| Compound | Space group | Theory | Remark | Result |
|---|---|---|---|---|
| Rh2TiIn | P4/mmm | r2SCAN | - | bare intraband plasma frequency ħω_p 4.21 eV; minimum principal-axis bare plasma energy ħω_p,min 2.94 eV; lowest-energy plasmon 12.48 eV; fraction of incident sunlight absorbed by an opaque specimen 48 %; visible transmittance T_vis at a film thickness of 10 nm 20 %; width of the hyperbolic frequency range 0.00 eV |
| YInSn2 | I4/mmm | r2SCAN | - | number of electrons in occupied 5s states per Sn atom 1.4; occupied Sn 5s band centre relative to EF -7.27 eV; number of electrons in occupied 5p states per Sn atom 2.6; occupied Sn 5p band centre relative to EF -3.14 eV |
| rhombohedral Cu3Pt3Te8 | R-3m | r²SCAN+rVV10 | - | Fermi-level density of states g(EF) in the presence of SOC 0.54 per eV per atom |
| orthorhombic CaGa2Ge | Pnma | r2SCAN | - | average partial charge on calcium by Bader partitioning 1.39 e; average partial charge on gallium by Bader partitioning -0.38 e; average partial charge on germanium by Bader partitioning -0.63 e |
| orthorhombic TiCu3Au4 | Pmma | r2SCAN | - | colour parameter L* 81; CIELAB a* 1; b* -5; C*ab 5 |
| tetragonal ThPt2 | I4/mmm | r2SCAN | - | bulk resistivity times mean free path along the axis where the product is largest 23.5 ×10⁻¹⁶ Ω m² |
| monoclinic SrAg2TeO6 | P2_1/c | HSE06 | - | calculated E_gap 1.67 eV |
| orthorhombic Sr2CdSbP | Cmc2_1 | r²SCAN+rVV10 | - | calculated E_gap 0.76 eV |
| rhombohedral Nb3CrFe8 | R3m | r²SCAN+SOC | - | magnetocrystalline anisotropy K 0.74 MJ/m³; magnetocrystalline energy 0.083 meV per magnetic atom; magnetocrystalline anisotropy field μ₀H_A 1.3 T; magnetic hardness parameter 0.69; upper limit of the energy product 395 kJ/m³; net spin magnetization 1.41 T |
| orthorhombic La2In3Bi3 | Pmmm | r²SCAN+rVV10 | - | N_5d(EF) of La in states/(eV·La atom) 0.43; N_4f(EF) of La in states/(eV·La atom) 0.16; N_5s(EF) of In in states/(eV·In atom) 0.062; N_5p(EF) of In in states/(eV·In atom) 0.30; N_6s(EF) of Bi in states/(eV·Bi atom) 0.040; N_6p(EF) of Bi in states/(eV·Bi atom) 0.35 |
| Pd3Au2Al2 | C2/m | r2SCAN | - | formation energy from the elements -0.56 eV atom⁻¹ |
| tetragonal Pt7CuBi2Sb2 | I4/mmm | r2SCAN | metallic, and in good metals electrons carry most of the heat | Pugh ratio (K/G) 3.12; longitudinal acoustic velocity 3.60 km/s; shear wave velocity 1.71 km/s; mean sound velocity vm 1.92 km/s; Debye temperature (ΘD) 208 K; minimum lattice thermal conductivity κ_min 0.52 W/(m K) |
| rhombohedral Ra3Re2O9 | R-3m | r2SCAN | - | number of electrons in occupied 5d states per Re atom 4.1; occupied Re 5d band centre relative to EF -6.27 eV; number of electrons in occupied 2p states per O atom 5.0; occupied O 2p band centre relative to EF -4.68 eV |
| tetragonal CaFe2Si2 | I4/mmm | r2SCAN | - | average volume per atom 15.8 Å³/atom |
| monoclinic C12H10Hg | P2_1/c | r²SCAN+rVV10 | - | ΔE(VB1–VB2) 0.00 eV |
| triclinic C13H16N2O5 | P-1 | r²SCAN+rVV10 | - | effective electron mass at 7° to the a direction 25 m_0 |
| rhombohedral CuIrS2 | R-3m | r2SCAN | - | average electron effective mass 0.38 m_0 |
| hexagonal Hf2Ni3Al | P6_3/mmc | r2SCAN | - | Fermi-level density of states g(EF) in the presence of SOC 0.80 per eV per atom; SOC-corrected cohesive energy 5.44 eV atom⁻¹ |
| orthorhombic Sc2Ru3Al | Cmmm | r2SCAN | - | reflectivity (450 nm) 40 %; reflectivity (550 nm) 34 %; reflectivity (633 nm) 45 %; reflectivity (650 nm) 48 % |
| tetragonal Ca2ScAu4Ga3 | P-4m2 | r2SCAN | - | average QTAIM atomic volume of Ca 14.7 Å³; average QTAIM atomic volume of Sc 12.2 Å³; average QTAIM atomic volume of Au 28.7 Å³; average QTAIM atomic volume of Ga 18.0 Å³ |
| Sc4Ni3Zn | P4/mmm | r2SCAN | - | density of states at the Fermi energy 0.69 per eV per atom |
| Ba2FeWO6 | R-3m | r²SCAN+U | - | net magnetization 0.00 μB/atom |
| monoclinic K2In2SnO6 | C2/m | r2SCAN | - | absolute value of eQV_zz/h at the indium nucleus 143 MHz; highest In NQR frequency 23.9 MHz; Sn-site Vzz 6.51 ×10²¹ V/m²; Sn quadrupolar asymmetry parameter ηQ 0.17 |
| hexagonal Ba5Ru2O9Cl2 | P6_3/mmc | r²SCAN shifted to the HSE06 gap | - | index of refraction at 589 nm for light polarized perpendicular to the c-axis 2.06; c-axis refractive index at 589 nm 2.07 |
| TiRh2Cd | P4/mmm | r2SCAN | - | average QTAIM atomic volume of Ti 9.0 Å³; average QTAIM atomic volume of Rh 18.5 Å³; average QTAIM atomic volume of Cd 15.8 Å³ |
| monoclinic Ag5Au5Sn2 | C2/m | r2SCAN | - | number of electrons in occupied 4d states per Ag atom 9.9; occupied Ag 4d band centre relative to EF -4.81 eV; number of electrons in occupied 5d states per Au atom 9.7; occupied Au 5d band centre relative to EF -4.62 eV; number of electrons in occupied 5s states per Sn atom 1.7; occupied Sn 5s band centre relative to EF -7.41 eV |
| triclinic C12H21ClN2O | P-1 | r²SCAN+rVV10 | - | number of electrons in occupied 2p states per C atom 2.9; mean energy of the filled carbon 2p states measured from the valence band edge -4.99 eV; number of electrons in occupied 1s states per H atom 0.6; mean energy of the filled hydrogen 1s states measured from the valence band edge -5.65 eV; number of electrons in occupied 2p states per O atom 5.0; mean energy of the filled oxygen 2p states measured from the valence band edge -4.61 eV |
| Ba2AuZn3Ge4 | P-4m2 | r2SCAN | - | Fermi-level density of states g(EF) in the presence of SOC 0.31 per eV per atom |
| monoclinic lanthanum nickel manganite (La2NiMnO6) | C2/m | HSE06 | - | calculated direct gap Eg^dir 3.35 eV |
| orthorhombic BaCuSn2 | Cmmm | r2SCAN | - | Fermi-level density of states g(EF) in the presence of SOC 0.43 per eV per atom |
| triclinic Mn6O7F5 | P1 | r²SCAN+U | - | average electron effective mass 2.40 m_0 |
| cubic FeAl12 | Im-3 | r2SCAN | metallic, and in good metals electrons carry most of the heat | Pugh ratio (K/G) 1.31; longitudinal acoustic velocity 7.65 km/s; shear wave velocity 4.70 km/s; mean sound velocity vm 5.19 km/s; Debye temperature (ΘD) 616 K; minimum lattice thermal conductivity κ_min 1.5 W/(m K) |